[r²SCAN + T-matrix and Boltzmann transport] 3C-SiC [F-43m], interstitial Fe, neutral, 2 unpaired electrons, 1e20 defects/cm³ (remark: this method missed its lab check; leaves out scattering by the defect's spin or reorientation): mean phonon-defect scattering rate from the force-constant change alone (2 THz) = 0.24 ns⁻¹, mean phonon-defect scattering rate from the force-constant change alone (3 THz) = 1.5 ns⁻¹, mean phonon-defect scattering rate from the force-constant change alone (4 THz) = 6.9 ns⁻¹, mean phonon-defect scattering rate from the force-constant change alone (6 THz) = 99 ns⁻¹, mean phonon-defect scattering rate from the force-constant change alone (8 THz) = 130 ns⁻¹, mean phonon-defect scattering rate from the force-constant change alone (12 THz) = 120 ns⁻¹